DFT results

We ran r2SCAN on r2SCAN+rVV10 geometries on the reaction Si-O + HCl → Si-Cl + H-O of one molecule with one Si-O bond in borosilicate glass with four B to 15 Si (modelled as Si30B8O72) (at the bond with the lowest transition state found) (remark: barely checked against measurements; the glass is a bond-switching model; probably about 0.2 eV too low, to judge by coupled cluster on molecules) and found that its ΔE‡ relative to the molecule's lowest minimum beside the bond is 1.09 eV.
When C on O's site next to Sr on Hf's site in HfO2 (Pca21) (charge +1, at a 3-fold site of O, C1 symmetry) is calculated with PBEsol at r2SCAN's lattice, the average distance between the defect C atom and 2 neighboring O atoms is 1.396 angstrom.
We ran HISS on In on Al's site near the interface of amorphous Al2O3 on amorphous In3GaZn2O8 (1.1 Å into the amorphous Al2O3 from interface 2, at a site bonded to 4 O) (remark: one site in one model; shallow levels aren't counted) and found that its stable charge q between the valence and conduction band edges of a-In<sub>3</sub>GaZn<sub>2</sub>O<sub>8</sub> is 0.00 e.
When the Si–Li complex (Si<sub>Ge</sub>–Li<sub>i</sub>) in diamond-cubic germanium (at the measured lattice, charge +1, atom: Ge with 3 Ge at 2.44 to 2.50 Å, 1 Si at 2.45 Å and 1 Li at 2.53 Å, 2.4 Å from the defect) is calculated with HSE06 ΔSCF on r2SCAN geometries (remark: such values missed their lab check; one k-point can split like atoms by about 0.3 eV), the Ge 2p core-level shift relative to the perfect crystal is 0.35 eV.